a mean-field microkinetic model on r2SCAN+rVV10//rev-vdW-DF2 (worse than guessing on published processes) predicts that MeCpRh(CHD)/O<sub>2</sub> thermal ALD of Rh on Rh(111) (doses: 10 Pa for 2 s then 100 Pa for 10 s, with 5 s purges, chd: 1,3-cyclohexadiene) (remark: this model missed its lab check; depends on steps whose barriers are unknown; the model has no sink for the precursor's carbon, so any that stays limits growth; the slab's lower magnetic state isn't used; self-limited growth) has a net Rh gain per ALD cycle at a substrate temperature of 300 °C of 3.2 atoms/nm² and a net Rh gain per ALD cycle at a substrate temperature of 400 °C of 2.5 atoms/nm².